First-principles data

Formula	Symmetry	System	Theory	Remark	Separation of the aluminum–oxygen neighbours most extended by the load when sheared to 45.5% strain [Å]
MgAl2O4	No. 227	spinel, (111)[1-10] shear, all other stress components relaxed	DFT-r2SCAN	past the first instability in r2SCAN	2.534